Simulation summary

With PBEsol, we obtain for GaNbO4 [I-4m2] a zero-frequency electronic refractive index (directional average) of 2.330 and a birefringence n_∥ − n_⊥ relative to the optic axis of -0.021.
With PBEsol, we obtain for CsZnAs [C2/m] (at 1 gigapascals) a lowest q = 0 optical phonon frequency ν_opt (minus sign if imaginary) of 38.14 cm-1.
With HSE06, we obtain for CoPtSe4 [P2/m] (uniaxial strain ∥ [010]: +3%) a theoretical energy band gap of 0.0 eV.
With GFN1-xTB (tight binding), we obtain for Ge3C [R3m] a D(E) averaged from about 0.2 eV below to about 0.2 eV above E_F of 0.125 states/eV per atom, a Hill shear modulus of 29.18 GPa, a VRH Young's modulus of 79.29 GPa, a c11 of 118.1 GPa, a c12 of 87.05 GPa and a c13 of 60.15 GPa.
With RPA@r2SCAN, we obtain for ZrTiN2O [Fmm2] a mixing enthalpy with respect to I4/mmm Zr2N2O and I4/mmm Ti2N2O of 28.95 meV per atom.
Calculations on InBr3 [C2/m] with r2SCAN+rVV10 yield an E_form of -1.2 eV atom⁻¹. Experiment gives it a formation enthalpy of -428.9 kJ/mol (298.15 K).
With MACE-MPA-0+D3(BJ) (machine-learned potential), we obtain for KAgBr2 [P4/nmm] a c11 of -22.75 GPa, a c12 of 60.70 GPa, a c13 of 10.70 GPa, a c33 of 38.04 GPa and a c44 of -1.82 GPa.
With PET-OMAD-S (machine-learned potential), we obtain for Cd2Hg2ZnS5 [R3m] (ε_biax = +1.5% in the (0001) plane, all other strains zero) a lowest q = 0 optical phonon frequency ν_opt (minus sign if imaginary) of 21.58 cm-1.
With HSE06, we obtain for TiTa3Nb2N6 [R32] a theoretical energy band gap of 0.0 eV.
With LDA, we obtain for TiRuRhAl [F-43m] a D(E) averaged from about 0.2 eV below to about 0.2 eV above E_F of 0.070 states/eV per atom, a Hill shear modulus of 131.3 GPa, a VRH Young's modulus of 333.8 GPa, a c11 of 432.8 GPa, a c12 of 147.6 GPa and a c44 of 124.3 GPa.
With rMS-RPBEl, we obtain for Hf2WSi6 [C222] a D(E) averaged from about 0.2 eV below to about 0.2 eV above E_F of 0.223 states/eV per atom.
Calculations on Ni6Ga4AlTl [I4/mmm] with HSE06 yield a D(E) averaged from about 0.4 eV below to about 0.4 eV above E_F of 0.284 states/eV per atom, a Hill shear modulus of 55.85 GPa, a VRH Young's modulus of 149.9 GPa, a c11 of 253.9 GPa, a c12 of 96.61 GPa and a c13 of 122.7 GPa.
Calculations on Zn2YSnN [P4/mmm] (on the lattice of Mg2YSnN) with optB88-vdW yield a D(E) averaged from about 0.2 eV below to about 0.2 eV above E_F of 0.180 states/eV per atom.
With r2SCAN, we obtain for In7AlAs8 [F-43m] a theoretical minimum vertical band gap of 0.357 eV.
With r2SCAN+rVV10, we obtain for InNiO2 [C2/m] a total magnetic moment per atom of 0.3 Bohr magnetons per atom.
Calculations on ZrPd5 [Cmmm] with HSE06 yield an E_form of -0.8 eV atom⁻¹.
With PBEsol, we obtain for Sb3Se2 [R-3m] a lowest q = 0 optical phonon frequency ν_opt (minus sign if imaginary) of 43.85 cm-1.
With HISS, we obtain for In2GaAlSe4 [C2] (ε_biax = +4.5% in the (001) plane, all other strains zero) a theoretical energy band gap of 2.4 eV.
With PET-MAD-S 1.6 (machine-learned potential), we obtain for TiVAl2 [I4/mmm] a lowest q = 0 optical phonon frequency ν_opt (minus sign if imaginary) of 155.5 cm-1.
Calculations on ScTa5 [Cmmm] with HSE03+SOC yield a V/N of 19 Å3/atom.
With PBEsol, we obtain for Mg5ZnSe2Te4 [P3m1] a Debye temperature from elastic wave velocities of 203.4 K.
Calculations on NaPt2Te3 [R-3m] with PBEsol (remark: doubtful: the gap is so narrow that the bands may be crossed or inverted) yield a theoretical minimum vertical band gap of 0.203 eV.
Calculations on Pb3Zr2TiO9 [P3m1] with HSE06 yield a theoretical energy band gap of 4.0 eV.
Calculations on InGa4N5 [I-4m2] with r2SCAN (remark: doubtful) yield a harmonic average of the effective mass of holes over crystal directions of 0.341 m_0.